{"compound": "GaAlBaO₃Cl₂", "space_group": "P6̄2c", "method": "AM05", "direction-averaged hole mass mh (harmonic mean) [m_e]": 0.885}
{"compound": "Ni₂MnSb", "space_group": "P4/mmm", "system": "P4/mmm configuration, 67% heteroatomic pairs", "method": "PET-OMat-S (machine-learned potential)", "configurational energy (Fm3̄m ordering taken as zero) [meV per atom]": 32.41}
{"compound": "Fe₃Mn", "space_group": "P4/mmm", "method": "rSCAN", "remark": "doubtful: it includes the strain energy of another functional's geometry", "E − E(Cmmm) [meV per atom]": -455.4}
{"compound": "ordered Cd₀.₂₅Mg₀.₇₅O", "space_group": "P3m1", "method": "PET-OMat-S (machine-learned potential)", "mean atomic volume [Å3/atom]": 13.4}
{"compound": "SnBi₂PbO₆", "space_group": "R32", "system": "P = 2.5 GPa", "method": "GGA-PBEsol", "volume strain εV [%]": -3.071}
{"compound": "Al₃GaB₂N₆", "space_group": "P3m1", "method": "SCAN", "mean atomic volume [Å3/atom]": 9.1}
{"compound": "ordered Ta₀.₅Nb₀.₅N", "space_group": "Imm2", "system": "+3% strain along [001], no Poisson relaxation", "method": "MACE-MPA-0 (machine-learned potential)", "E_strain [meV per atom]": 19.43, "uniaxial tensile stress (negative in compression) [GPa]": 18.45}
{"compound": "HfTiO4", "space_group": "P21", "system": "-1.6% biaxial strain in the (001) plane", "method": "GGA-PBEsol", "longest Hf–neighbour distance in the first coordination sphere [Å]": 2.223, "out-of-plane strain ε⊥ for the (001) orientation [%]": 1.391}
{"compound": "HfCdCl₆", "space_group": "R3̄m", "method": "HSE06@PBE", "theoretical minimum direct energy gap [eV]": 5.421}
{"compound": "Ba2TiPbO6", "space_group": "P4/mmm", "system": "at 7.5 GPa", "method": "r²SCAN", "mean atomic volume [Å3/atom]": 13.6}
{"compound": "CHfSiO₆", "space_group": "P1", "system": "under biaxial strain of +3% in the (100) plane", "method": "GGA-PBEsol", "mean atomic volume [Å3/atom]": 12.2}
{"compound": "V2O5", "space_group": "P-1", "method": "GGA-PBEsol", "formation energy per atom [eV per atom]": -2.22, "experiment": "V2O5 (Pmmn): formation enthalpy -1600 kJ/mol (298 K)"}
{"compound": "ordered Hf₀.₂₅Zr₀.₇₅O₂", "space_group": "Cmmm", "system": "P = 6 GPa", "method": "HSE06@PBE", "theoretical electronic band gap [eV]": 5.49}
{"compound": "SnSi₁₁", "space_group": "C222", "system": "P = 6 GPa", "method": "r²SCAN", "longest Sn–neighbour distance in the first coordination sphere [Å]": 2.770, "volume strain εV [%]": -5.185}
{"compound": "Ruddlesden-Popper Sr2TiO4", "space_group": "I4/mmm", "method": "r²SCAN", "lattice parameter a [Å]": 3.894, "unit cell dimension c [Å]": 12.61, "theoretical density [g cm⁻³]": 4.985, "nearest-neighbor distance averaged over all atoms [Å]": 2.112, "min. O–1NN distance [Å]": 1.947, "longest O–neighbour distance in the first coordination sphere [Å]": 1.991, "experiment": "a = 3.886, c = 12.597 Å (K2NiF4 type), density 4.7 g/cm³"}
{"compound": "MgSnSi₂O₆", "space_group": "C2/c", "method": "SCAN", "remark": "doubtful: it includes the strain energy of another functional's geometry", "formation energy per atom [eV per atom]": -2.69}